First-principles data

With r²SCAN, we obtain for Co1 Si2 (Fm-3m, no. 225) a mean net atomic charge of Co from Bader (QTAIM) analysis of -1.23 e and a mean net atomic charge of Si from Bader (QTAIM) analysis of 0.62 e.